formula; symmetry; case; theory; remark; result
AuZr2HfN; P4/mmm; -; optB86b-vdW; -; "density of electronic states g(E) within roughly 0.4 eV on either side of the Fermi level 0.656 states/eV per atom; formation energy referenced to the Pm-3m phases of Hf3AuN and Zr3AuN -0.619 meV/atom"
2H-NbS2; P63/mmc; Ge substituting for S, 1 in 16; HSE06; -; density of electronic states g(E) within roughly 0.4 eV on either side of the Fermi level 0.406 states/eV per atom
TaPt; P4/nmm; Co substituting for Pt, 1 in 16; r2SCAN; -; density of electronic states g(E) within roughly 0.4 eV on either side of the Fermi level 0.473 states/eV per atom
Ta2Sr3O7; I4/mmm; Nb dopant on a Ta site, sublattice concentration 1/4; PBEsol; -; density of electronic states g(E) within roughly 0.4 eV on either side of the Fermi level 0.224 states/eV per atom
Pt6Y2P; C2/m; neutral Pt self-interstitial, supercell of 36 atoms; HISS; -; density of electronic states g(E) within roughly 0.4 eV on either side of the Fermi level 0.279 states/eV per atom
AlTa3C2; P63/mmc; Na dopant on a Ta site (3-fold site), sublattice concentration 1/24; HSE06; -; density of electronic states g(E) within roughly 0.4 eV on either side of the Fermi level 0.179 states/eV per atom
Ga4V2Ca; I4/mmm; -; PBEsol; -; density of electronic states g(E) within roughly 0.4 eV on either side of the Fermi level 0.691 states/eV per atom
HfIr5Al4; P4/mmm; Ru substituting for Ir (13-fold site), 1 in 20; r2SCAN; -; density of electronic states g(E) within roughly 0.4 eV on either side of the Fermi level 0.195 states/eV per atom
GaRhZr; P-62m; -; optB86b-vdW; doubtful: the cell's symmetry or starting geometry may have kept it from a lower structure; density of electronic states g(E) within roughly 0.4 eV on either side of the Fermi level 0.586 states/eV per atom
Ta3B4; Immm; Br dopant on a B site (3-fold site), sublattice concentration 1/20; LDA; -; density of electronic states g(E) within roughly 0.4 eV on either side of the Fermi level 0.353 states/eV per atom
Sc6Te5; C2/m; -; r2SCAN+SOC; -; density of electronic states g(E) within roughly 0.4 eV on either side of the Fermi level 0.900 states/eV per atom
BiSr3O6; R-3; neutral Sr antisite on the Bi site (site 2 of 2), supercell of 40 atoms; PBEsol; -; density of electronic states g(E) within roughly 0.4 eV on either side of the Fermi level 1.115 states/eV per atom
AlNiRu2Ti2; P3m1; neutral Ni antisite on the Al site, supercell of 36 atoms; r2SCAN+rVV10; -; density of electronic states g(E) within roughly 0.4 eV on either side of the Fermi level 0.624 states/eV per atom
Ti5Ge3; Fmmm; neutral Ge-site vacancy (10-fold site), supercell of 32 atoms; HSE03; -; density of electronic states g(E) within roughly 0.4 eV on either side of the Fermi level 0.868 states/eV per atom
Al2Tm; Fd-3m; -; HISS; -; "density of electronic states g(E) within roughly 0.4 eV on either side of the Fermi level 1.391 states/eV per atom; spin polarization near the Fermi level -69.72 %; largest on-site spin moment 1.573 μ_B"
Zr2CS MAX phase; -; neutral S-site vacancy, supercell of 32 atoms; r2SCAN; doubtful: the average over energy may be far from the value at the Fermi level itself, and can even change the other way; density of electronic states g(E) within roughly 0.4 eV on either side of the Fermi level 0.272 states/eV per atom